Calculated properties

Calculations on Mg5SnCl12 (No. 12) with r²SCAN+rVV10 yield an average Bader volume of Mg of 5.5 Å3, an average Bader volume of Sn of 21.0 Å3 and an average Bader volume of Cl of 30.8 Å3.